DFT results

Task: estimate the r2SCAN+rVV10 result for Al,H-codoped t-ZrO2 (P42/nmc) with 6.25% Al on the cation sublattice and 3.12% H on the anion sublattice (relaxed lattice parameters and positions (zero stress), one Zr30Al2O62H2 SQS, no configurational averaging).
Answer: mean Born effective charge on Al atoms 3.28 e, mean Born effective charge on Zr atoms 5.36 e, mean Born effective charge on O atoms -2.67 e and mean Born effective charge on H atoms -0.99 e

Task: estimate the r2SCAN+rVV10 result for Al-doped m-ZrO2 (P21/c, 6.25% cation substitution, 1.56% of O sites vacant for charge compensation, dopants filling successive cation planes normal to the polar-phase c axis) (supercell of Zr30Al2O63, σij = 0 for all components).
Answer: mean Born effective charge on Al atoms 3.29 e, mean Born effective charge on Zr atoms 5.24 e and mean Born effective charge on O atoms -2.60 e